First-principles data

Q: What does r2SCAN give for Ir₃Os₃TaW (P6₃/mmc)?
A: The volume is 15 Å³/atom.

Q: What does r2SCAN give for MgBeSi (P63/mmc)?
A: The shear modulus μ is 53 GPa and the Young's modulus is 129 GPa.

Q: What does r2SCAN give for Ga₂Ru (Fddd)?
A: The theoretical density is 9.51 g/cc, the decomposition energy ΔEd (compound minus competing phases) is -64 meV atom⁻¹ and the atomization energy per atom is 4.42 eV atom⁻¹.

Task: estimate the HSE06 result for BLiSe₂ (I4̄2d).
Answer: formation enthalpy -0.7 eV atom⁻¹

Q: What does r2SCAN give for LiMnNbTe4 (I-4)?
A: The computed minimum vertical gap between the valence and conduction bands is 0.94 eV.

Q: What does constrained RPA (on PBEsol's bands without spin) give for KCu2H3O2(SO4)2 (C2/m)?
A: The energy cost of moving an electron between two ions divided by the hopping broadening of its orbitals is 5.13, the U/W (cRPA, frontier d bands) is 5.48 and the partially screened Coulomb interaction U of the frontier d bands (cRPA) is 3.0 eV.

Task: estimate the r2SCAN result for B₈MoTi (Pmmm).
Answer: formation enthalpy -0.2 eV atom⁻¹

Task: estimate the r2SCAN result for BaMgS₄Si (I222).
Answer: volume 26 Å³/atom